DFT results

InN4Sc2Y (space group Cmmm, orthorhombic), -0.5% biaxial strain in the (001) plane by GGA-PBEsol → E_strained − E_unstrained 0.866 meV per atom, ⟨σ∥⟩ (tension positive) -2.050 GPa
Ga5PN3Sb (space group Imm2) by r²SCAN (remark: without LO-TO splitting) → maximum zone-center phonon frequency (no LO-TO splitting) 552 cm^-1